{"formula": "In₃As₂Sb", "sg": "Pm, monoclinic", "case": "neutral V_{As} defect (site 4 of 4), 24-atom supercell", "xc": "PBE", "mean radial shift ⟨Δr⟩ of the defect's first neighbours (negative if inward) [Å]": -0.169, "maximum host-atom displacement [Å]": 0.710}
{"formula": "InAlAsSb", "sg": "P3m1, trigonal", "case": "neutral Sb_{As} defect (next to 4 In), 36-atom supercell", "xc": "r2SCAN", "mean radial shift ⟨Δr⟩ of the defect's first neighbours (negative if inward) [Å]": 0.134, "maximum host-atom displacement [Å]": 0.193}
{"formula": "SnSSe", "sg": "P-3m1", "case": "neutral Se-on-S antisite, 24-atom cell", "xc": "PBE+D3(BJ)", "mean radial shift ⟨Δr⟩ of the defect's first neighbours (negative if inward) [Å]": 0.021, "maximum host-atom displacement [Å]": 0.034}
{"formula": "Cd₃SeTe₂", "sg": "P3m1, trigonal", "case": "neutral V_{Se} defect, 24-atom supercell", "xc": "PBE", "mean radial shift ⟨Δr⟩ of the defect's first neighbours (negative if inward) [Å]": -0.031, "maximum host-atom displacement [Å]": 0.804}
{"formula": "Ba₂NbSnO₆", "sg": "P4/mmm, tetragonal", "case": "neutral V_{O} defect (next to 1 Nb and 1 Sn), 30-atom supercell", "xc": "PBEsol", "mean radial shift ⟨Δr⟩ of the defect's first neighbours (negative if inward) [Å]": -0.234, "maximum host-atom displacement [Å]": 0.528}
{"formula": "WMoAl₁₀", "sg": "P312, trigonal", "case": "neutral Mo_{Al} defect (site 2 of 5), 48-atom supercell", "xc": "PBEsol", "mean radial shift ⟨Δr⟩ of the defect's first neighbours (negative if inward) [Å]": 0.001, "maximum host-atom displacement [Å]": 0.030}
{"formula": "Mg2ZnO3", "sg": "P-3m1", "case": "neutral Mg vacancy (site 1 of 2), 48-atom cell", "xc": "LDA", "mean radial shift ⟨Δr⟩ of the defect's first neighbours (negative if inward) [Å]": 0.131, "maximum host-atom displacement [Å]": 0.170}
{"formula": "LaB4C2", "sg": "P4/mmm", "case": "neutral B vacancy, 28-atom cell", "xc": "LDA", "mean radial shift ⟨Δr⟩ of the defect's first neighbours (negative if inward) [Å]": -0.040, "maximum host-atom displacement [Å]": 0.111}
{"formula": "TiTaAl6", "sg": "Cmmm", "case": "neutral Al vacancy (site 3 of 3), 32-atom cell", "xc": "LDA", "mean radial shift ⟨Δr⟩ of the defect's first neighbours (negative if inward) [Å]": -0.019, "maximum host-atom displacement [Å]": 0.051}
{"formula": "ZrTiNbN₃", "sg": "Imm2, orthorhombic", "case": "neutral V_{N} defect (site 1 of 3), 30-atom supercell", "xc": "PBE", "mean radial shift ⟨Δr⟩ of the defect's first neighbours (negative if inward) [Å]": 0.058, "maximum host-atom displacement [Å]": 0.080}
{"formula": "CsPbBr3", "sg": "I4/mcm", "case": "neutral Pb vacancy, 30-atom cell", "xc": "LDA", "mean radial shift ⟨Δr⟩ of the defect's first neighbours (negative if inward) [Å]": -0.118, "maximum host-atom displacement [Å]": 0.794}
{"formula": "NbW", "sg": "Cmmm, orthorhombic", "case": "neutral V_{W} defect, 32-atom supercell", "xc": "PBE", "mean radial shift ⟨Δr⟩ of the defect's first neighbours (negative if inward) [Å]": -0.040, "maximum host-atom displacement [Å]": 0.084}
{"formula": "InGa₃N₄", "sg": "P3m1, trigonal", "case": "neutral V_{N} defect (site 1 of 4), 32-atom supercell", "xc": "PBEsol", "mean radial shift ⟨Δr⟩ of the defect's first neighbours (negative if inward) [Å]": -0.031, "maximum host-atom displacement [Å]": 0.140}
{"formula": "LiFeP", "sg": "P4/nmm, tetragonal", "case": "neutral Fe_{Li} defect, 24-atom supercell", "xc": "PBE", "mean radial shift ⟨Δr⟩ of the defect's first neighbours (negative if inward) [Å]": -0.020, "maximum host-atom displacement [Å]": 0.084}
{"formula": "HfZrTi₄N₆", "sg": "C2/m, monoclinic", "case": "neutral V_{N} defect (next to 1 Hf, 3 Ti and 2 Zr), 24-atom supercell", "xc": "r2SCAN", "mean radial shift ⟨Δr⟩ of the defect's first neighbours (negative if inward) [Å]": 0.044, "maximum host-atom displacement [Å]": 0.083}
{"formula": "ScCu₂AlO₄", "sg": "P-3m1, trigonal", "case": "neutral V_{Sc} defect, 32-atom supercell", "xc": "r2SCAN", "mean radial shift ⟨Δr⟩ of the defect's first neighbours (negative if inward) [Å]": 0.131, "maximum host-atom displacement [Å]": 0.172}
{"formula": "TiSnS₂Se₂", "sg": "P3m1, trigonal", "case": "neutral V_{Se} defect (next to 3 Ti), 24-atom supercell", "xc": "r²SCAN+D3(BJ)", "mean radial shift ⟨Δr⟩ of the defect's first neighbours (negative if inward) [Å]": 0.257, "maximum host-atom displacement [Å]": 0.288}
{"formula": "Ti₂InN₃", "sg": "P-3m1, trigonal", "case": "neutral In_{Ti} defect, 24-atom supercell", "xc": "PBEsol", "mean radial shift ⟨Δr⟩ of the defect's first neighbours (negative if inward) [Å]": 0.077, "maximum host-atom displacement [Å]": 0.099}
{"formula": "LiMg₆GaO₈", "sg": "P4/mmm, tetragonal", "case": "neutral Ga_{Mg} defect (site 3 of 3), 32-atom supercell", "xc": "PBE", "mean radial shift ⟨Δr⟩ of the defect's first neighbours (negative if inward) [Å]": -0.056, "maximum host-atom displacement [Å]": 0.137}
{"formula": "chalcopyrite CuGaSe2", "sg": "I-42d", "case": "neutral Cu-on-Se antisite, 32-atom cell", "xc": "PBE", "mean radial shift ⟨Δr⟩ of the defect's first neighbours (negative if inward) [Å]": 0.025, "maximum host-atom displacement [Å]": 0.301}
{"formula": "In₄Ga₃AlN₈", "sg": "P-4, tetragonal", "case": "neutral V_{N} defect (next to 1 Ga and 3 In), 32-atom supercell", "xc": "PBE", "mean radial shift ⟨Δr⟩ of the defect's first neighbours (negative if inward) [Å]": -0.027, "maximum host-atom displacement [Å]": 0.217}
{"formula": "ScInN₂", "sg": "P-1, triclinic", "case": "neutral V_{Sc} defect (site 1 of 2), 24-atom supercell", "xc": "r2SCAN", "mean radial shift ⟨Δr⟩ of the defect's first neighbours (negative if inward) [Å]": 0.148, "maximum host-atom displacement [Å]": 0.164}
{"formula": "TiVO₄", "sg": "Cmmm, orthorhombic", "case": "neutral Vac_{V} defect, 24-atom supercell", "xc": "PBEsol", "mean radial shift ⟨Δr⟩ of the defect's first neighbours (negative if inward) [Å]": 0.153, "maximum host-atom displacement [Å]": 0.225}
{"formula": "B20 CoGe", "sg": "P2₁3, cubic", "case": "neutral Ge_{Co} defect, 32-atom supercell", "xc": "PBEsol", "remark": "doubtful: the result may have an error that comes from the set-up or the analysis", "mean radial shift ⟨Δr⟩ of the defect's first neighbours (negative if inward) [Å]": 0.051}